r2SCAN with spin–orbit coupling run on Ba2Si3O8 (No. 4) finished: valence spin splitting = 0.00 meV, conduction spin splitting = 0.00 meV
r2SCAN with spin–orbit coupling run on Ca4SnS5 (I4/mmm) finished: valence spin splitting = 0.00 meV, valence spin splitting coefficient α = 0.00 eV Å, conduction spin splitting = 0.00 meV, conduction spin splitting coefficient α = 0.00 eV Å
r2SCAN with spin–orbit coupling run on CsYIn2Br6 (R3) finished: valence spin splitting = 7 meV, valence spin splitting coefficient α = 0.12 eV Å, conduction spin splitting = 69 meV
r2SCAN with spin–orbit coupling run on BaYbI4 (No. 10) finished: valence spin splitting = 0.00 meV, valence spin splitting coefficient α = 0.00 eV Å, conduction spin splitting = 0.00 meV, conduction spin splitting coefficient α = 0.00 eV Å